Calculated properties

Ba<sub>2</sub>Sr<sub>2</sub>Hf<sub>3</sub>Nb<sub>4</sub>O<sub>15</sub> (space group P4/mbm) was studied in DFT (r2SCAN), where its ΔE<sub>f</sub> equals -3.24 eV per atom.
Within DFT (r2SCAN), Ti<sub>5</sub>Ag<sub>4</sub> (space group P3m1) is found to have a density of 7.15 g/cm^3, a decomposition energy ΔE<sub>d</sub> (compound minus competing phases) of 85 meV per atom, an E<sub>coh</sub> of 3.84 eV per atom and a density of states at the Fermi level of 0.62 per eV per atom.